Calculations on Ca on Si's site in 4H-SiC (space group P63mc) (4H polytype, charge 0, spin 1, on the quasi-cubic site of Si, about Cs symmetry, nucleus: Si with 4 C at 1.85 to 1.88 Å, 1.85 Å from the atom with the most spin, mean of 2 alike) with r²SCAN on HSE06 geometries (remark: the isotropic part lacks core polarization) yield an isotropic part of the ²⁹Si hyperfine tensor of 12.7 MHz and a ²⁹Si dipolar hyperfine coupling T (A∥ = a_iso + 2T) of -0.19 MHz.